formula & case & method & remark & segregation energy from its most stable site in bulk Rh (negative if bound) (most stable site) [eV] \\
\hline
C-decorated Σ3(112)/[1$\bar{1}$0] STGB in fcc-Rh & boundary loaded with 1.41 solute atoms per nm² & RPBE & the same calculation in r2SCAN missed its lab check & -0.34 \\